First-principles data

When BaPd3O6 [Cmmm] (non-spin-polarized) is calculated with r²SCAN, the density is 7.21 g/cm³, the cohesive energy is 4.12 eV/atom and the states at Fermi level is 0.301 per eV per atom.
Measurements on FeSbO4 (rutile, P42/mnm) find a density of 6 g/cm³ (powder). When iron antimonate [I41md] is calculated with r2SCAN+U, the density is 6.03 g/cm³ and the energy above competing phases is -80 meV/atom.
We ran r2SCAN+rVV10 on SrLa2Al2O7 [Cmmm] and found that its density is 6.21 g/cm³, its energy above competing phases is 2 meV/atom and its cohesive energy is 6.74 eV/atom.
When ZrGeTe4 [Cmc21] is calculated with r2SCAN+rVV10, the density is 6.21 g/cm³, the energy above competing phases is -24 meV/atom and the cohesive energy is 3.92 eV/atom.
We ran r²SCAN on LiCu3Si [R3m] and found that its density is 6.44 g/cm³, its energy above competing phases is 57 meV/atom, its cohesive energy is 3.71 eV/atom and its states at Fermi level is 0.23 per eV per atom.
We ran r²SCAN on Zr2Ge [I4/mcm] and found that its density is 7.05 g/cm³, its energy above competing phases is -25 meV/atom, its cohesive energy is 5.89 eV/atom and its states at Fermi level is 0.46 per eV per atom.
When Rb2SrCl4 [Pbam] is calculated with r²SCAN, the density is 2.75 g/cm³, the energy above competing phases is 5 meV/atom and the cohesive energy is 3.71 eV/atom.
We ran r²SCAN on Ag2AsSe3 [Imm2] and found that its density is 5.66 g/cm³, its energy above competing phases is 38 meV/atom, its cohesive energy is 2.80 eV/atom and its states at Fermi level is 0.47 per eV per atom.
When LaNi2Al3 [P6/mmm] is calculated with r²SCAN, the density is 5.54 g/cm³, the energy above competing phases is 61 meV/atom, the cohesive energy is 4.60 eV/atom and the states at Fermi level is 0.60 per eV per atom.
When Al2SiTe [Pna21] is calculated with r²SCAN, the density is 3.29 g/cm³, the energy above competing phases is 44 meV/atom and the cohesive energy is 3.72 eV/atom.
When Ag2Zn(CO3)2 [R-3] is calculated with r2SCAN+rVV10, the density is 5.56 g/cm³, the energy above competing phases is 37 meV/atom and the cohesive energy is 4.86 eV/atom.
When SrCu6As4 [I4/mmm] is calculated with optB86b-vdW, the density is 6.90 g/cm³, the energy above competing phases is 41 meV/atom and the states at Fermi level is 0.32 per eV per atom.
We ran r2SCAN+rVV10 on AgBi [P63/mmc] and found that its density is 10.46 g/cm³, its cohesive energy is 2.74 eV/atom and its states at Fermi level is 0.419 per eV per atom.
We ran r2SCAN+U on BaEr2NiO5 [Immm] and found that its density is 8.43 g/cm³ and its energy above competing phases is 12 meV/atom.
We ran r2SCAN+U on Cu2NiSiO5 [C2/c] and found that its density is 4.77 g/cm³ and its energy above competing phases is 180 meV/atom.
We ran r²SCAN on LiInAs2O7 [C2] and found that its density is 4.57 g/cm³, its energy above competing phases is 5 meV/atom and its cohesive energy is 4.34 eV/atom.
We ran r2SCAN+rVV10 on IrOs3Te8 [R-3] and found that its density is 11.18 g/cm³, its cohesive energy is 4.64 eV/atom and its states at Fermi level is 0.204 per eV per atom.
Experiment gives MoSe2 (P63/mmc) a density of 6.9 g/cm³ (2H) and a cohesive energy of 4.55 eV per atom (heats of formation). We ran r2SCAN+rVV10 on 2H-molybdenum diselenide [P63/mmc] and found that its density is 6.81 g/cm³, its energy above competing phases is -236 meV/atom and its cohesive energy is 4.56 eV/atom.
We ran r2SCAN+rVV10 on Rb2LiVS4 [Fddd] and found that its density is 2.73 g/cm³, its energy above competing phases is -20 meV/atom and its cohesive energy is 3.95 eV/atom.
We ran r²SCAN on ordered Ga0.5Al0.5P [P-4m2] and found that its density is 3.23 g/cm³, its energy above competing phases is 4 meV/atom and its cohesive energy is 3.93 eV/atom.
When WC-type hafnium monosulfide is calculated with r²SCAN, the density is 10.21 g/cm³, the energy above competing phases is -149 meV/atom, the cohesive energy is 6.35 eV/atom and the states at Fermi level is 0.06 per eV per atom.
When CaGa2SnN4 [I-42m] is calculated with r²SCAN, the density is 5.35 g/cm³, the energy above competing phases is 162 meV/atom and the cohesive energy is 4.24 eV/atom.
When Li2GeTeO6 [R3] is calculated with r²SCAN, the density is 4.96 g/cm³, the energy above competing phases is -19 meV/atom and the cohesive energy is 4.38 eV/atom.
In the lab, FeMoO4 (C2/m) shows a density of 4.368 g/cm³ (β (MnMoO4 type, monoclinic), X-ray density). When beta-iron(II) molybdate [C2/m] is calculated with r2SCAN+U+rVV10, the density is 4.39 g/cm³ and the energy above competing phases is 40 meV/atom.
We ran r²SCAN on CsAsTeO6 [P312] and found that its density is 4.75 g/cm³, its energy above competing phases is -40 meV/atom and its cohesive energy is 3.94 eV/atom.
We ran r²SCAN on MgCoGa2 [P21/c] and found that its density is 6.22 g/cm³, its energy above competing phases is -14 meV/atom, its cohesive energy is 3.25 eV/atom and its states at Fermi level is 0.14 per eV per atom.
When PrFe2B2 [I4/mmm] is calculated with r2SCAN+rVV10, the density is 6.93 g/cm³, the energy above competing phases is 59 meV/atom and the states at Fermi level is 0.42 per eV per atom.
When Ti4Os5Al [P4/mmm] is calculated with r²SCAN, the density is 13.49 g/cm³, the energy above competing phases is 2 meV/atom, the cohesive energy is 7.05 eV/atom and the states at Fermi level is 0.24 per eV per atom.
When layered lithium niobite is calculated with r²SCAN, the density is 5.75 g/cm³, the energy above competing phases is -116 meV/atom and the cohesive energy is 6.03 eV/atom.
In the lab, K2FeO4 (Pnma) shows a density of 2.829 g/cm³. We ran r2SCAN+U on potassium ferrate [Pnma] and found that its density is 2.89 g/cm³ and its energy above competing phases is 73 meV/atom.
Experimentally, K2Mo3O10 (C2/c) has a density of 3.6 g/cm³ (single crystal, experimental density, direct density measurement). When K2Mo3O10 [C2/c] is calculated with r2SCAN+U, the density is 3.57 g/cm³ and the energy above competing phases is -3 meV/atom.
When Pb3AsI3 [P21/m] is calculated with r2SCAN+rVV10, the density is 6.91 g/cm³, the energy above competing phases is 3 meV/atom and the cohesive energy is 2.91 eV/atom.